## BaRa₂Ga₃Si₃H₃ [R3, No. 146], lattice fixed to that of BaRa₂Al₃Si₃H₃
PET-MAD-S 1.6 (machine-learned potential) results
elastic constant C44: 28.64 GPa
Poisson's ratio (Voigt–Reuss–Hill average): 0.231
speed of sound (longitudinal, polycrystalline): 3.801 km s⁻¹
polycrystalline shear wave velocity: 2.248 km s⁻¹
elastic Debye temperature θD: 262.4 K

## Co₃PdNi₂ [P3m1, No. 156]
MACE-MPA-0 (machine-learned potential) results
elastic constant C44: 89.38 GPa
Poisson's ratio (Voigt–Reuss–Hill average): 0.286
speed of sound (longitudinal, polycrystalline): 5.907 km s⁻¹
polycrystalline shear wave velocity: 3.233 km s⁻¹
elastic Debye temperature θD: 471.0 K

## ZnTe [P6₄22, No. 181]
Stillinger-Weber (force field) results
remark: doubtful: it relaxed to a cell whose proportions differ from the given one's by over 8%
elastic constant C44: 32.06 GPa
Poisson's ratio (Voigt–Reuss–Hill average): 0.383
speed of sound (longitudinal, polycrystalline): 3.831 km s⁻¹
polycrystalline shear wave velocity: 1.671 km s⁻¹
elastic Debye temperature θD: 187.7 K
measured: ZnTe (F-43m): Poisson's ratio = 0.3, longitudinal speed of sound = 3.8 km/s (298 K), Debye temperature = 220 K

## LiLuNiPb [F4̄3m, No. 216]
PBEsol results
elastic constant C44: 66.44 GPa
Poisson's ratio (Voigt–Reuss–Hill average): 0.232
speed of sound (longitudinal, polycrystalline): 3.828 km s⁻¹
polycrystalline shear wave velocity: 2.261 km s⁻¹
elastic Debye temperature θD: 290.6 K

## LaGe3 [P63/mmc]
PET-OMat-S (machine-learned potential) results
elastic constant C44: 17.71 GPa
Poisson's ratio (Voigt–Reuss–Hill average): 0.288
speed of sound (longitudinal, polycrystalline): 3.745 km s⁻¹
polycrystalline shear wave velocity: 2.044 km s⁻¹
elastic Debye temperature θD: 240.9 K

## Zr₂GaC MAX phase
PET-MAD-S 1.6 (machine-learned potential) results
elastic constant C44: 88.00 GPa
Poisson's ratio (Voigt–Reuss–Hill average): 0.197
speed of sound (longitudinal, polycrystalline): 6.203 km s⁻¹
polycrystalline shear wave velocity: 3.810 km s⁻¹
elastic Debye temperature θD: 486.7 K

## Al₇NP₃As₃ [R3m, No. 160]
SevenNet-0 (machine-learned potential) results
elastic constant C44: 29.46 GPa
Poisson's ratio (Voigt–Reuss–Hill average): 0.391
empirical-model Hv: 2.916 GPa
speed of sound (longitudinal, polycrystalline): 5.954 km s⁻¹
polycrystalline shear wave velocity: 2.517 km s⁻¹
elastic Debye temperature θD: 310.8 K

## Hg5ZnS2Te4 [P3m1]
Stillinger-Weber (force field) results
elastic constant C44: 16.04 GPa
Poisson's ratio (Voigt–Reuss–Hill average): 0.349
speed of sound (longitudinal, polycrystalline): 3.073 km s⁻¹
polycrystalline shear wave velocity: 1.480 km s⁻¹
elastic Debye temperature θD: 160.1 K

## Ta₅Cr₂ [R3̄m, No. 166]
PET-OMat-S (machine-learned potential) results
elastic constant C44: 61.49 GPa
Poisson's ratio (Voigt–Reuss–Hill average): 0.378
speed of sound (longitudinal, polycrystalline): 4.285 km s⁻¹
polycrystalline shear wave velocity: 1.896 km s⁻¹
elastic Debye temperature θD: 250.8 K

## PbGeAs2 [P-4m2]
vdW-DF results
remark: doubtful: it relaxed to a cell whose proportions differ from the given one's by over 8%
elastic constant C44: -15.63 GPa

## Mg2CdHgSe4 [I-42m]
PET-OMAD-S (machine-learned potential) results
elastic constant C44: 19.64 GPa
Poisson's ratio (Voigt–Reuss–Hill average): 0.374
speed of sound (longitudinal, polycrystalline): 3.563 km s⁻¹
polycrystalline shear wave velocity: 1.596 km s⁻¹
elastic Debye temperature θD: 178.1 K

## CsRb₂Ag₃BiSb [R3m, No. 160]
PET-OMat-S (machine-learned potential) results
elastic constant C44: 8.63 GPa
Poisson's ratio (Voigt–Reuss–Hill average): 0.302
speed of sound (longitudinal, polycrystalline): 2.122 km s⁻¹
polycrystalline shear wave velocity: 1.129 km s⁻¹
elastic Debye temperature θD: 112.7 K